Calculated properties

[scalar-relativistic r²SCAN] neutral Se atom interacting with a neutral Pt atom in vacuum, lowest electronic state found, classical scattering by the repulsive part of the potential, Pt striking Se at rest, by laboratory energy (remark: not checked against measurements): nuclear stopping cross-section εn at an incident energy of 347 eV = 675 eV Å², nuclear stopping cross-section εn at an incident energy of 1041 eV = 1350 eV Å², nuclear stopping cross-section εn at an incident energy of 3470 eV = 2570 eV Å², nuclear stopping cross-section εn at an incident energy of 10411 eV = 4270 eV Å²
[scalar-relativistic r²SCAN] neutral Si atom interacting with a neutral Kr atom in vacuum, lowest electronic state found, classical scattering by the repulsive part of the potential, Si striking Kr at rest, by laboratory energy (remark: not checked against measurements): nuclear stopping cross-section εn at an incident energy of 134 eV = 196 eV Å², nuclear stopping cross-section εn at an incident energy of 401 eV = 325 eV Å², nuclear stopping cross-section εn at an incident energy of 1335 eV = 521 eV Å², nuclear stopping cross-section εn at an incident energy of 4005 eV = 723 eV Å²
[scalar-relativistic r²SCAN] neutral Tc atom interacting with a neutral In atom in vacuum, lowest electronic state found, classical scattering by the repulsive part of the potential, Tc striking In at rest, by laboratory energy (remark: not checked against measurements): nuclear stopping cross-section εn at an incident energy of 185 eV = 481 eV Å², nuclear stopping cross-section εn at an incident energy of 556 eV = 909 eV Å², nuclear stopping cross-section εn at an incident energy of 1853 eV = 1710 eV Å², nuclear stopping cross-section εn at an incident energy of 5558 eV = 2810 eV Å²
[scalar-relativistic r²SCAN] neutral Li atom interacting with a neutral Cl atom in vacuum, lowest electronic state found, classical scattering by the repulsive part of the potential, Li striking Cl at rest, by laboratory energy (remark: not checked against measurements): nuclear stopping cross-section εn at an incident energy of 120 eV = 48.9 eV Å², nuclear stopping cross-section εn at an incident energy of 359 eV = 68.1 eV Å², nuclear stopping cross-section εn at an incident energy of 1196 eV = 85.0 eV Å², nuclear stopping cross-section εn at an incident energy of 3587 eV = 80.1 eV Å²
[scalar-relativistic r²SCAN] neutral Li atom interacting with a neutral K atom in vacuum, lowest electronic state found, classical scattering by the repulsive part of the potential, Li striking K at rest, by laboratory energy (remark: not checked against measurements): nuclear stopping cross-section εn at an incident energy of 118 eV = 52.5 eV Å², nuclear stopping cross-section εn at an incident energy of 353 eV = 68.7 eV Å², nuclear stopping cross-section εn at an incident energy of 1178 eV = 85.3 eV Å², nuclear stopping cross-section εn at an incident energy of 3533 eV = 83.1 eV Å²
[scalar-relativistic r²SCAN] neutral Br atom interacting with a neutral Y atom in vacuum, lowest electronic state found, classical scattering by the repulsive part of the potential, Br striking Y at rest, by laboratory energy (remark: not checked against measurements): nuclear stopping cross-section εn at an incident energy of 190 eV = 465 eV Å², nuclear stopping cross-section εn at an incident energy of 570 eV = 839 eV Å², nuclear stopping cross-section εn at an incident energy of 1899 eV = 1440 eV Å², nuclear stopping cross-section εn at an incident energy of 5696 eV = 2290 eV Å²
[scalar-relativistic r²SCAN] neutral Hf atom interacting with a neutral Ta atom in vacuum, lowest electronic state found, classical scattering by the repulsive part of the potential, Ta striking Hf at rest, by laboratory energy (remark: not checked against measurements): nuclear stopping cross-section εn at an incident energy of 201 eV = 502 eV Å², nuclear stopping cross-section εn at an incident energy of 604 eV = 1020 eV Å², nuclear stopping cross-section εn at an incident energy of 2014 eV = 2090 eV Å², nuclear stopping cross-section εn at an incident energy of 6041 eV = 3740 eV Å²
[scalar-relativistic r²SCAN] an isolated pair of neutral Al and Cl atoms, lowest electronic state found, classical scattering by the repulsive part of the potential, Al striking Cl at rest, by laboratory energy (remark: not checked against measurements): nuclear stopping cross-section εn at an incident energy of 176 eV = 262 eV Å², nuclear stopping cross-section εn at an incident energy of 528 eV = 410 eV Å², nuclear stopping cross-section εn at an incident energy of 1761 eV = 620 eV Å², nuclear stopping cross-section εn at an incident energy of 5283 eV = 759 eV Å²
[scalar-relativistic r²SCAN] neutral As atom interacting with a neutral Sb atom in vacuum, lowest electronic state found, classical scattering by the repulsive part of the potential, As striking Sb at rest, by laboratory energy (remark: not checked against measurements): nuclear stopping cross-section εn at an incident energy of 162 eV = 362 eV Å², nuclear stopping cross-section εn at an incident energy of 485 eV = 691 eV Å², nuclear stopping cross-section εn at an incident energy of 1615 eV = 1290 eV Å², nuclear stopping cross-section εn at an incident energy of 4846 eV = 2020 eV Å²
[scalar-relativistic r²SCAN] neutral Ne atom interacting with a neutral S atom in vacuum, lowest electronic state found, classical scattering by the repulsive part of the potential, Ne striking S at rest, by laboratory energy (remark: not checked against measurements): nuclear stopping cross-section εn at an incident energy of 163 eV = 171 eV Å², nuclear stopping cross-section εn at an incident energy of 489 eV = 300 eV Å², nuclear stopping cross-section εn at an incident energy of 1629 eV = 444 eV Å², nuclear stopping cross-section εn at an incident energy of 4888 eV = 528 eV Å²
[scalar-relativistic r²SCAN] neutral P atom interacting with a neutral Cu atom in vacuum, lowest electronic state found, classical scattering by the repulsive part of the potential, Cu striking P at rest, by laboratory energy (remark: not checked against measurements): nuclear stopping cross-section εn at an incident energy of 305 eV = 388 eV Å², nuclear stopping cross-section εn at an incident energy of 915 eV = 710 eV Å², nuclear stopping cross-section εn at an incident energy of 3052 eV = 1220 eV Å², nuclear stopping cross-section εn at an incident energy of 9155 eV = 1720 eV Å²
[scalar-relativistic r²SCAN] neutral Ni atom interacting with a neutral Ge atom in vacuum, lowest electronic state found, classical scattering by the repulsive part of the potential, Ge striking Ni at rest, by laboratory energy (remark: not checked against measurements): nuclear stopping cross-section εn at an incident energy of 224 eV = 391 eV Å², nuclear stopping cross-section εn at an incident energy of 671 eV = 753 eV Å², nuclear stopping cross-section εn at an incident energy of 2237 eV = 1350 eV Å², nuclear stopping cross-section εn at an incident energy of 6712 eV = 2040 eV Å²
[scalar-relativistic r²SCAN] neutral K atom interacting with a neutral Ru atom in vacuum, lowest electronic state found, classical scattering by the repulsive part of the potential, Ru striking K at rest, by laboratory energy (remark: not checked against measurements): nuclear stopping cross-section εn at an incident energy of 359 eV = 557 eV Å², nuclear stopping cross-section εn at an incident energy of 1076 eV = 1040 eV Å², nuclear stopping cross-section εn at an incident energy of 3585 eV = 1880 eV Å², nuclear stopping cross-section εn at an incident energy of 10755 eV = 2760 eV Å²
[scalar-relativistic r²SCAN] an isolated pair of neutral Cd and Hf atoms, lowest electronic state found, classical scattering by the repulsive part of the potential, Hf striking Cd at rest, by laboratory energy (remark: not checked against measurements): nuclear stopping cross-section εn at an incident energy of 259 eV = 646 eV Å², nuclear stopping cross-section εn at an incident energy of 776 eV = 1250 eV Å², nuclear stopping cross-section εn at an incident energy of 2588 eV = 2430 eV Å², nuclear stopping cross-section εn at an incident energy of 7763 eV = 4120 eV Å²
[scalar-relativistic r²SCAN] an isolated pair of neutral N and I atoms, lowest electronic state found, classical scattering by the repulsive part of the potential, I striking N at rest, by laboratory energy (remark: not checked against measurements): nuclear stopping cross-section εn at an incident energy of 1006 eV = 569 eV Å², nuclear stopping cross-section εn at an incident energy of 3018 eV = 983 eV Å², nuclear stopping cross-section εn at an incident energy of 10060 eV = 1560 eV Å², nuclear stopping cross-section εn at an incident energy of 30180 eV = 2080 eV Å²
[scalar-relativistic r²SCAN] neutral F atom interacting with a neutral Tc atom in vacuum, lowest electronic state found, classical scattering by the repulsive part of the potential, Tc striking F at rest, by laboratory energy (remark: not checked against measurements): nuclear stopping cross-section εn at an incident energy of 615 eV = 447 eV Å², nuclear stopping cross-section εn at an incident energy of 1846 eV = 819 eV Å², nuclear stopping cross-section εn at an incident energy of 6153 eV = 1430 eV Å², nuclear stopping cross-section εn at an incident energy of 18460 eV = 1980 eV Å²
[scalar-relativistic r²SCAN] neutral V atom interacting with a neutral W atom in vacuum, lowest electronic state found, classical scattering by the repulsive part of the potential, W striking V at rest, by laboratory energy (remark: not checked against measurements): nuclear stopping cross-section εn at an incident energy of 461 eV = 598 eV Å², nuclear stopping cross-section εn at an incident energy of 1383 eV = 1200 eV Å², nuclear stopping cross-section εn at an incident energy of 4609 eV = 2340 eV Å², nuclear stopping cross-section εn at an incident energy of 13827 eV = 3810 eV Å²
[scalar-relativistic r²SCAN] neutral O atom interacting with a neutral Ni atom in vacuum, lowest electronic state found, classical scattering by the repulsive part of the potential, Ni striking O at rest, by laboratory energy (remark: not checked against measurements): nuclear stopping cross-section εn at an incident energy of 467 eV = 320 eV Å², nuclear stopping cross-section εn at an incident energy of 1401 eV = 557 eV Å², nuclear stopping cross-section εn at an incident energy of 4669 eV = 934 eV Å², nuclear stopping cross-section εn at an incident energy of 14006 eV = 1240 eV Å²
[scalar-relativistic r²SCAN] neutral P atom interacting with a neutral Mo atom in vacuum, lowest electronic state found, classical scattering by the repulsive part of the potential, P striking Mo at rest, by laboratory energy (remark: not checked against measurements): nuclear stopping cross-section εn at an incident energy of 132 eV = 186 eV Å², nuclear stopping cross-section εn at an incident energy of 397 eV = 339 eV Å², nuclear stopping cross-section εn at an incident energy of 1323 eV = 557 eV Å², nuclear stopping cross-section εn at an incident energy of 3968 eV = 802 eV Å²
[scalar-relativistic r²SCAN] neutral Sb atom interacting with a neutral Lu atom in vacuum, lowest electronic state found, classical scattering by the repulsive part of the potential, Lu striking Sb at rest, by laboratory energy (remark: not checked against measurements): nuclear stopping cross-section εn at an incident energy of 244 eV = 659 eV Å², nuclear stopping cross-section εn at an incident energy of 731 eV = 1260 eV Å², nuclear stopping cross-section εn at an incident energy of 2437 eV = 2390 eV Å², nuclear stopping cross-section εn at an incident energy of 7311 eV = 4050 eV Å²
[scalar-relativistic r²SCAN] an isolated pair of neutral Hg and Bi atoms, lowest electronic state found, classical scattering by the repulsive part of the potential, Hg striking Bi at rest, by laboratory energy (remark: not checked against measurements): nuclear stopping cross-section εn at an incident energy of 196 eV = 620 eV Å², nuclear stopping cross-section εn at an incident energy of 588 eV = 1250 eV Å², nuclear stopping cross-section εn at an incident energy of 1960 eV = 2460 eV Å², nuclear stopping cross-section εn at an incident energy of 5880 eV = 4240 eV Å²
[scalar-relativistic r²SCAN] neutral He atom interacting with a neutral Zr atom in vacuum, lowest electronic state found, classical scattering by the repulsive part of the potential, Zr striking He at rest, by laboratory energy (remark: not checked against measurements): nuclear stopping cross-section εn at an incident energy of 2379 eV = 317 eV Å², nuclear stopping cross-section εn at an incident energy of 7137 eV = 469 eV Å², nuclear stopping cross-section εn at an incident energy of 23791 eV = 601 eV Å², nuclear stopping cross-section εn at an incident energy of 71374 eV = 619 eV Å²
[scalar-relativistic r²SCAN] neutral He atom interacting with a neutral Au atom in vacuum, lowest electronic state found, classical scattering by the repulsive part of the potential, Au striking He at rest, by laboratory energy (remark: not checked against measurements): nuclear stopping cross-section εn at an incident energy of 5021 eV = 340 eV Å², nuclear stopping cross-section εn at an incident energy of 15063 eV = 546 eV Å², nuclear stopping cross-section εn at an incident energy of 50210 eV = 799 eV Å², nuclear stopping cross-section εn at an incident energy of 150629 eV = 960 eV Å²
[scalar-relativistic r²SCAN] an isolated pair of neutral Ge and Nb atoms, lowest electronic state found, classical scattering by the repulsive part of the potential, Ge striking Nb at rest, by laboratory energy (remark: not checked against measurements): nuclear stopping cross-section εn at an incident energy of 178 eV = 383 eV Å², nuclear stopping cross-section εn at an incident energy of 535 eV = 711 eV Å², nuclear stopping cross-section εn at an incident energy of 1782 eV = 1280 eV Å², nuclear stopping cross-section εn at an incident energy of 5345 eV = 2060 eV Å²
[scalar-relativistic r²SCAN] neutral Mo atom interacting with a neutral Xe atom in vacuum, lowest electronic state found, classical scattering by the repulsive part of the potential, Xe striking Mo at rest, by laboratory energy (remark: not checked against measurements): nuclear stopping cross-section εn at an incident energy of 237 eV = 668 eV Å², nuclear stopping cross-section εn at an incident energy of 711 eV = 1250 eV Å², nuclear stopping cross-section εn at an incident energy of 2368 eV = 2260 eV Å², nuclear stopping cross-section εn at an incident energy of 7105 eV = 3650 eV Å²
[scalar-relativistic r²SCAN] neutral Ar atom interacting with a neutral Fe atom in vacuum, lowest electronic state found, classical scattering by the repulsive part of the potential, Fe striking Ar at rest, by laboratory energy (remark: not checked against measurements): nuclear stopping cross-section εn at an incident energy of 240 eV = 362 eV Å², nuclear stopping cross-section εn at an incident energy of 719 eV = 632 eV Å², nuclear stopping cross-section εn at an incident energy of 2398 eV = 1110 eV Å², nuclear stopping cross-section εn at an incident energy of 7194 eV = 1570 eV Å²
[scalar-relativistic r²SCAN] neutral Ti atom interacting with a neutral Se atom in vacuum, lowest electronic state found, classical scattering by the repulsive part of the potential, Se striking Ti at rest, by laboratory energy (remark: not checked against measurements): nuclear stopping cross-section εn at an incident energy of 265 eV = 484 eV Å², nuclear stopping cross-section εn at an incident energy of 795 eV = 882 eV Å², nuclear stopping cross-section εn at an incident energy of 2650 eV = 1460 eV Å², nuclear stopping cross-section εn at an incident energy of 7949 eV = 2190 eV Å²
[scalar-relativistic r²SCAN] an isolated pair of neutral V and Cd atoms, lowest electronic state found, classical scattering by the repulsive part of the potential, Cd striking V at rest, by laboratory energy (remark: not checked against measurements): nuclear stopping cross-section εn at an incident energy of 321 eV = 591 eV Å², nuclear stopping cross-section εn at an incident energy of 962 eV = 1070 eV Å², nuclear stopping cross-section εn at an incident energy of 3207 eV = 1930 eV Å², nuclear stopping cross-section εn at an incident energy of 9620 eV = 3010 eV Å²
[scalar-relativistic r²SCAN] neutral Ta atom interacting with a neutral Ir atom in vacuum, lowest electronic state found, classical scattering by the repulsive part of the potential, Ir striking Ta at rest, by laboratory energy (remark: not checked against measurements): nuclear stopping cross-section εn at an incident energy of 206 eV = 520 eV Å², nuclear stopping cross-section εn at an incident energy of 619 eV = 1080 eV Å², nuclear stopping cross-section εn at an incident energy of 2062 eV = 2210 eV Å², nuclear stopping cross-section εn at an incident energy of 6187 eV = 3950 eV Å²
[scalar-relativistic r²SCAN] neutral H atom interacting with a neutral Re atom in vacuum, lowest electronic state found, classical scattering by the repulsive part of the potential, H striking Re at rest, by laboratory energy (remark: not checked against measurements): nuclear stopping cross-section εn at an incident energy of 101 eV = 1.28 eV Å², nuclear stopping cross-section εn at an incident energy of 302 eV = 1.89 eV Å², nuclear stopping cross-section εn at an incident energy of 1005 eV = 2.45 eV Å², nuclear stopping cross-section εn at an incident energy of 3016 eV = 2.72 eV Å²
[scalar-relativistic r²SCAN] neutral C atom interacting with a neutral Kr atom in vacuum, lowest electronic state found, classical scattering by the repulsive part of the potential, Kr striking C at rest, by laboratory energy (remark: not checked against measurements): nuclear stopping cross-section εn at an incident energy of 798 eV = 451 eV Å², nuclear stopping cross-section εn at an incident energy of 2393 eV = 749 eV Å², nuclear stopping cross-section εn at an incident energy of 7977 eV = 1110 eV Å², nuclear stopping cross-section εn at an incident energy of 23930 eV = 1400 eV Å²
[scalar-relativistic r²SCAN] neutral Ne atom interacting with a neutral Si atom in vacuum, lowest electronic state found, classical scattering by the repulsive part of the potential, Si striking Ne at rest, by laboratory energy (remark: not checked against measurements): nuclear stopping cross-section εn at an incident energy of 239 eV = 256 eV Å², nuclear stopping cross-section εn at an incident energy of 718 eV = 444 eV Å², nuclear stopping cross-section εn at an incident energy of 2392 eV = 604 eV Å², nuclear stopping cross-section εn at an incident energy of 7175 eV = 722 eV Å²